DFT results

Compound; Space group; Functional; Volume per atom [A^3/atom]
O6PtSrTe; No. 149; r²SCANh; 14.1